Computed values

crystal	space group	case	experimental value	method	bulk modulus K [GPa]
VSnS₃Se	Ima2, No. 46	-	-	PBEsol	37
Ni₅CdP	P4/mmm, No. 123	constrained to the Ni₅InP lattice	-	SevenNet-l3i5 (machine-learned potential)	166
SnS₂	R3̄m, No. 166	-	SnS2 (berndtite, P-3m1): bulk modulus 29 GPa (single crystal, isothermal, linear P-V fit to 5 GPa, static compression)	vdW-DF-cx	36
InAl₅SbAs₅	Pmm2, No. 25	-	-	PBEsol	66
Fe₂Ni₉Ge	P4/mmm, No. 123	-	-	PBEsol	220
Sr2SnTe3	P-3m1	on the lattice of Ca2SnTe3	-	PBEsol	57
PdPt₆	C2/m, No. 12	-	-	EAM (force field)	282
BaRhPb₃	I4mm, No. 107	-	-	PET-OMat-S (machine-learned potential)	50
Cu₂Cd₂SSe₃	Cmmm, No. 65	-	-	PET-MAD-S 1.6 (machine-learned potential)	80
Pd₄AuIn	C2/m, No. 12	-	-	PET-OMAD-S (machine-learned potential)	167
W₂ZrS₅Te	P3m1, No. 156	-	-	rVV10	51
Mg₂Y₃Tl	P3̄m1, No. 164	-	-	PBEsol	52